Calculated properties

When rhombohedral MnZr(BO₃)₂ [R3̄] is calculated with r2SCAN+U, the pressure derivative of the band gap is -40.3 meV/GPa, the calculated volume deformation potential of the band gap a_V is 5.69 eV, the calculated derivative of the smallest direct gap with respect to ln V is 5.67 eV, the logarithmic volume derivative of the magnetic moment is 0.06 and the bulk modulus (K) is 141 GPa.
We ran r2SCAN on BaLaON [Pmc21] and found that its calculated E_g (direct) is 1.67 eV.
We ran r2SCAN on Ca5Zn4Al [P4/mmm] and found that its real relative permittivity (n² − k²) at 633 nm is -2.1 and its ε″(633 nm) is 10.
We ran r2SCAN on Ti3AlO [Cmcm] and found that its modulus of the oxygen nuclear quadrupole coupling e²Qq/h is 0.735 MHz and its highest NQR transition frequency for O is 0.220 MHz.